HSE06-D3(BJ)//r2SCAN+rVV10 predicts that the reaction AsH3 → AsH2* + H* on H-capped germanium (100)-(2×1) surface, one H on each atom of the dimers (in-plane cell area 1.28 nm²) (remark: not checked against measurements) has a ΔE_rxn (separated reactants → adsorbed products) of 0.24 eV.